Simulation summary

Compound; Theory; Remark; Barrier to pass through the sheet from its deepest physisorption well [eV]
one CH4 molecule on freestanding h-BN monolayer with a 13-atom hole formed by removing the three rings about one B, its 9 dangling-bond rim atoms each capped by one H; HSE06-D3(BJ) on r2SCAN+rVV10 geometries; "r2SCAN+rVV10 missed its lab check on the few such cases measured; partly strain, at r2SCAN+rVV10's lattice constant"; 0.050